Computed values

| Formula | Symmetry | Theory | Result |
|---|---|---|---|
| cubic NiGaCr4Se8 | F-43m, #216 | r²SCAN | quadrupole coupling size (Ga) 3.29 MHz; highest NQR line (Ga) 1.64 MHz; field gradient Vzz (Cr) -0.44 ×10²¹ V/m²; field gradient's asymmetry (Cr) 0.31; quadrupole coupling size (Cr) 1.58 MHz; highest NQR line (Cr) 0.801 MHz |
| monoclinic MnPdAsO6 | C2/c, #15 | r2SCAN+U | quadrupole coupling size (As) 52.8 MHz; highest NQR line (As) 26.7 MHz |
| orthorhombic Rb2KAuO2 | Pnnm, #58 | r2SCAN+rVV10 | quadrupole coupling size (K) 9.88 MHz; highest NQR line (K) 5.04 MHz; field gradient Vzz (O) 10.6 ×10²¹ V/m²; field gradient's asymmetry (O) 0.15; quadrupole coupling size (O) 6.56 MHz; highest NQR line (O) 1.96 MHz |
| tetragonal LaMg4Zn2 | P4_2/mnm, #136 | r²SCAN | quadrupole coupling size (Mg) 1.83 MHz; highest NQR line (Mg) 0.503 MHz; field gradient Vzz (Zn) 1.97 ×10²¹ V/m²; field gradient's asymmetry (Zn) 0.42; quadrupole coupling size (Zn) 5.80 MHz; highest NQR line (Zn) 1.69 MHz |
| triclinic C21H23NO5S | P1, #1 | r2SCAN+rVV10 | quadrupole coupling size (S) 30.7 MHz; highest NQR line (S) 17.6 MHz |
| tetragonal SrCaF4 | I4_1/amd, #141 | r²SCAN | quadrupole coupling size (Ca) 0.325 MHz; highest NQR line (Ca) 0.070 MHz; field gradient Vzz (F) 0.88 ×10²¹ V/m²; field gradient's asymmetry (F) 0.67 |
| monoclinic Gd(HF)(BF4)2F | P2_1/m, #11 | r²SCAN | quadrupole coupling size (H) 0.218 MHz; highest NQR line (H) 0.165 MHz |
| tetragonal Ti3TaRu4 | I4/mmm, #139 | r²SCAN | quadrupole coupling size (Ru) 1.32 MHz; highest NQR line (Ru) 0.395 MHz |
| tetragonal Rb2KTaSe4 | I-42m, #121 | r2SCAN+rVV10 | quadrupole coupling size (K) 4.32 MHz; highest NQR line (K) 2.16 MHz; field gradient Vzz (Ta) -1.09 ×10²¹ V/m²; field gradient's asymmetry (Ta) 0.00; quadrupole coupling size (Ta) 83.4 MHz; highest NQR line (Ta) 17.9 MHz |
| TaPt8Al2 | C2/m | r²SCAN | quadrupole coupling size (Al) 4.05 MHz; highest NQR line (Al) 1.07 MHz |
| CsAl(SO4)2 | P-3m1 | r²SCAN | quadrupole coupling size (Al) 1.51 MHz; highest NQR line (Al) 0.453 MHz; field gradient Vzz (S) -3.75 ×10²¹ V/m²; field gradient's asymmetry (S) 0.00; quadrupole coupling size (S) 6.29 MHz; highest NQR line (S) 3.14 MHz |
| monoclinic La2Ni2Ru | C2/c, #15 | r²SCAN | quadrupole coupling size (Ni) 13.8 MHz; highest NQR line (Ni) 7.57 MHz; field gradient Vzz (Ru) 8.22 ×10²¹ V/m²; field gradient's asymmetry (Ru) 0.83; quadrupole coupling size (Ru) 91.5 MHz; highest NQR line (Ru) 24.9 MHz |